First-principles data

r²SCAN run on CS2Sc4Se (Cmmm) finished: S-wave velocity of the polycrystalline material = 4.420 km s⁻¹, Debye temperature derived from elastic moduli = 564.9 K
PET-OMat-S (machine-learned potential) run on Nb3TaW4 (I4mm) finished: S-wave velocity of the polycrystalline material = 2.180 km s⁻¹, Debye temperature derived from elastic moduli = 283.6 K
SevenNet-0 (machine-learned potential) run on LiCuAg3Zn4 (Imm2) finished: S-wave velocity of the polycrystalline material = 1.204 km s⁻¹, Debye temperature derived from elastic moduli = 163.9 K
EAM (force field) run on Cu2Fe4NiPt5 (I4/mmm) finished: S-wave velocity of the polycrystalline material = 1.590 km s⁻¹, Debye temperature derived from elastic moduli = 231.2 K
GGA-PBEsol run on Co3Mn4Ni (I4/mmm) finished: S-wave velocity of the polycrystalline material = 3.567 km s⁻¹, Debye temperature derived from elastic moduli = 526.9 K
SevenNet-l3i5 (machine-learned potential) run on Zr2TaNb2VN2 (I4mm) finished: S-wave velocity of the polycrystalline material = 2.677 km s⁻¹, Debye temperature derived from elastic moduli = 362.8 K
EAM (force field) run on AuCu7Pt (Imm2) finished: S-wave velocity of the polycrystalline material = 1.596 km s⁻¹, Debye temperature derived from elastic moduli = 230.6 K
r²SCAN run on LiCuAlGaSe4 (I-4) finished: S-wave velocity of the polycrystalline material = 2.385 km s⁻¹, Debye temperature derived from elastic moduli = 281.7 K
GGA-PBEsol run on Fe3MnNi3Pt (P4mm) finished: S-wave velocity of the polycrystalline material = 3.023 km s⁻¹, Debye temperature derived from elastic moduli = 442.2 K
PET-OMat-S (machine-learned potential) run on CuInSTe (Cc) finished: S-wave velocity of the polycrystalline material = 1.987 km s⁻¹, Debye temperature derived from elastic moduli = 223.5 K
SevenNet-l3i5 (machine-learned potential) run on Cd4SSe2Te (Cm) finished: S-wave velocity of the polycrystalline material = 1.575 km s⁻¹, Debye temperature derived from elastic moduli = 169.1 K
GGA-PBEsol run on MgCd3Sn2O8 (Pm) finished: S-wave velocity of the polycrystalline material = 2.665 km s⁻¹, Debye temperature derived from elastic moduli = 387.6 K
GGA-PBEsol run on SeTe3Zr4 (Pm) finished: S-wave velocity of the polycrystalline material = 2.571 km s⁻¹, Debye temperature derived from elastic moduli = 301.3 K
PET-OMat-S (machine-learned potential) run on Ba2Ga2SnGeSb6 (Pm) finished: S-wave velocity of the polycrystalline material = 1.486 km s⁻¹, Debye temperature derived from elastic moduli = 154.4 K
GGA-PBEsol run on Al5Co4Mn (P4/mmm) finished: S-wave velocity of the polycrystalline material = 4.334 km s⁻¹, Debye temperature derived from elastic moduli = 634.0 K
PET-OMAD-S (machine-learned potential) run on As4SeTe3Ti2Zr2 (C2) finished: S-wave velocity of the polycrystalline material = 2.826 km s⁻¹, Debye temperature derived from elastic moduli = 339.7 K